Calculated properties

crystal	space group	method	remark	bulk/shear modulus ratio	longitudinal sound velocity vL [km s⁻¹]	transverse elastic wave velocity vt [km s⁻¹]	average sound speed v_avg [km s⁻¹]	Debye temperature [K]	minimum lattice thermal conductivity κ_min [W/mK]
rhombohedral Ba-Hf-Bi compound BaHfBi2	No. 166	r2SCAN+rVV10	metallic, and in good metals electrons carry most of the heat	1.83	3.11	1.75	1.95	180	0.35
Ti2CoGe2	C2/m	r2SCAN meta-GGA	metallic, and in good metals electrons carry most of the heat	2.22	6.08	3.22	3.60	438	1.2